* amorphous HfO2 surface with F at an areal density of 6.7 atoms/nm², Cl atom (bonded to Al, and to Hf of the surface) of intact adsorbed AlMe2Cl, adsorbed at a surface density of 0.84 × 10¹⁴ per cm²: HSE06 ΔSCF on r2SCAN+rVV10 geometries (remark: not checked against measurements; one small patch, and a learned potential made the glass; the surface is metastable, as it has a lower form) core-level Cl 2p3/2 binding-energy shift relative to Cl bonded to Al in gaseous AlMe2Cl -0.62 eV